Formula & System & Theory & Remark & s-orbital spin population in the atom's PAW sphere [electrons] & n$_p$↑ − n$_p$↓ within the atomic PAW sphere [electrons] \\
\hline
amorphous InGaZnO4 of low density (5.24 g/cm³) & O atom (neighbours Ga at 1.82 Å (which has 3 O), Zn at 1.86 Å (3 O), In at 2.26 Å (5 O); 2.61 Å from the defect) at an O vacancy (charge +1; the missing O was bonded to 2 Ga and 2 Zn; nearest metals Ga at 1.7 Å, Ga at 1.9 Å, Zn at 2.5 Å, Zn at 3.3 Å and Zn at 3.7 Å) & LAK on r2SCAN geometries & a learned potential made the glass; this form is never the stable one in HSE06 & 0.004 & 0.061 \\